According to PBE+U, Na4Ti3Mn2O12 (P-3) has a formation energy from the elements of -2.58 eV per atom.

According to PET-MAD-S 1.6 (machine-learned potential), Zn3CTe (Pmmm) has a formation energy from the elements of 0.25 eV per atom.

According to DFT (PBE), AgSn3 (P-6m2) has a formation energy from the elements of 0.06 eV per atom.

At the DFT (r2SCAN) level, Hg3SeTe2 (Imm2) (remark: doubtful: it includes the strain energy of another functional's geometry) shows a formation energy from the elements of -0.20 eV per atom.

According to WC, MoNbCo6 (P-6m2) (remark: doubtful: it includes the strain energy of another functional's geometry) has a formation energy from the elements of -0.17 eV per atom.

At the WC level, FeCo3 (P4/mmm) shows a formation energy from the elements of 0.03 eV per atom.

According to LAK, ScIn3O6 (R3) (remark: doubtful: it includes the strain energy of another functional's geometry) has a formation energy from the elements of -2.44 eV per atom.

At the PBE+D3(BJ) level, a nanosheet of gallium selenide (GaSe) shows a formation energy from the elements of -0.51 eV per atom.